Calculated properties

crystal & space group & system & functional & remark & result \\
\hline
NiCu3In2 & P-3m1 & biaxially strained by +1.2% in the (10-10) plane & MACE-MPA-0 (machine-learned potential) & - & strain energy E_s 1.242 meV atom⁻¹; mean in-plane stress σ_∥ (positive = tensile) 1.167 GPa \\
MgSiO3 post-perovskite & Cmcm & -1% uniaxial strain along [010] & GGA-PBEsol & - & strain energy E_s 1.103 meV atom⁻¹; uniaxial normal stress (compression negative) -3.881 GPa \\
MgHg3SSe2Te & Cm & +2.4% biaxial strain in the (100) plane, other dimensions held & GGA-PBEsol & - & strain energy E_s 10.90 meV atom⁻¹; mean in-plane stress σ_∥ (positive = tensile) 2.430 GPa \\
ordered Ge0.7Si0.3 & R3m & +2.4% (11-20) biaxial strain, out-of-plane dimension fixed & r2SCAN meta-GGA & - & strain energy E_s 15.01 meV atom⁻¹; mean in-plane stress σ_∥ (positive = tensile) 4.330 GPa \\
Ta4Nb3 & P6/mmm & biaxially strained by -1.2% in the (0001) plane & r2SCAN-L & doubtful & strain energy E_s 4.854 meV atom⁻¹ \\
Cs2KCo3Se6 & C2/m & biaxially strained by +2.4% in the (100) plane & r2SCAN meta-GGA & - & strain energy E_s 6.938 meV atom⁻¹; mean in-plane stress σ_∥ (positive = tensile) 1.916 GPa \\
SnHfSiGeO7 & P1 & uniaxially strained by -3.6% along [001] & GGA-PBEsol & - & strain energy E_s 4.931 meV atom⁻¹; uniaxial normal stress (compression negative) -3.259 GPa \\
ordered AlP0.25As0.75 & Pmm2 & [001] axis strained by -4.5%, remaining dimensions unchanged & r2SCAN meta-GGA & - & strain energy E_s 17.54 meV atom⁻¹; uniaxial normal stress (compression negative) -5.657 GPa \\